Calculated properties

monoclinic SrSiO2Se [Cm, no. 8]; HSE06 hybrid DFT; calculated bandgap 4.32 eV
tetragonal GdRu6SnB2 [P4/mmm, no. 123]; DFT (PBE); calculated bandgap 0.00 eV
monoclinic Hf2SnO6 [P2_1/c, no. 14]; r²SCANh; calculated bandgap 4.98 eV
monoclinic PtI3Cl [Cc, no. 9]; HSE06 hybrid DFT; calculated bandgap 1.17 eV